Simulation summary

At the DFT (r2SCAN) level, intermetallic Mo2CuNi (Pmm2) shows a crystallographic density Dx of 9.856 g cm⁻³, an avg. NN distance rNN of 2.587 Å, a length of lattice vector a of 2.610 Å, a unit cell dimension b of 4.308 Å, a cell length c of 4.708 Å and an average distance from the Cu site to its 12 nearest neighbors of 2.650 Å.
When MgTe (phase not stated) is measured, the formation enthalpy is -50 kcal/mol (298 K). According to DFT-PBEsol, rock salt MgTe has a formation energy of -0.82 eV atom⁻¹.
According to DFT-PBEsol, intermetallic HfZrCo4 (F-43m) has a formation energy of -0.38 eV atom⁻¹.
At the DFT (r2SCAN) level, the magnesium cadmium sulfide MgCd3S4 (I-42m) shows a static k value of 8.2.
According to DFT-PBEsol, HgZn3S2Te2 (R3m) has a V/N of 24.8 A^3/atom.
At the DFT (r2SCAN) level, intermetallic LaScIn (P4/nmm) shows a formation energy of -0.45 eV atom⁻¹.
At the DFT-PBEsol level, intermetallic Ta5V (P2/m) shows a V/N of 16.9 A^3/atom.
At the DFT-PBEsol level, Pb2CdSnSe4 (R3m) shows a V/N of 26.3 A^3/atom.
At the DD-RSH-CAM level, the lanthanum tantalum oxide LaTaO4 (Cmc2_1) (-1.5% (100) biaxial strain) shows a computed Eg of 6.02 eV.
At the vdW-DF-cx level, intermetallic BaCdSn (P6_3mc) shows a DOS within ~0.2 eV of EF of 0.073 states/eV per atom.
According to DFT (r2SCAN), Hf2TaIrO8 (Cmm2) has a lowest zone-centre optic mode frequency (negative when imaginary) of 63.60 1/cm, a κl,avg (300 K) of 11.64 W/m-K and a mean κ_lat of the monoisotopic crystal at room temperature of 11.67 W/m-K.
According to r²SCAN+SOC, intermetallic Au2AgNiIn2 (C2) (+3% (010) biaxial strain) has a computed Eg of 0.00 eV.